First-principles data

formula; system; theory; remark; result
SiCl2N(CH3)2 on the Si-terminated PtSi(011) surface (axes b < a < c); -; rev-vdW-DF2; -; "net Bader charge of the adsorbate -0.42 e; ΔΦ (after minus before adsorption) at one adsorbate per 1.58 nm² -0.52 eV; largest harmonic frequency of the adsorbed species 3053 1/cm"
MeNH2 adsorbed on α-cristobalite SiO2(101) with 2.4 OSiMe3 and 2.4 OH per nm²; molecular adsorption, coverage 0.61 nm⁻²; r2SCAN+rVV10; "distant slab atoms move, so it may depend on the cell's size; one of several forms of this termination"; "net Bader charge of the adsorbate 0.07 e; vacuum level shift ΔE_vac due to adsorption -0.22 eV"
Ru(EtCp)2 adsorbed on Ru(0001) precovered with 7.5 O per nm²; 1.59 nm² surface supercell; rev-vdW-DF2; -; "net Bader charge of the adsorbate 0.35 e; adsorption-induced work function change -1.65 eV; largest harmonic frequency of the adsorbed species 3154 1/cm"
CH3* on Mo(110) at a CH3 precoverage of 7.1 nm⁻²; 1.12 nm² surface supercell; rev-vdW-DF2; -; "net Bader charge of the adsorbate -0.49 e; adsorption-induced work function change 0.05 eV; largest harmonic frequency of the adsorbed species 2968 1/cm"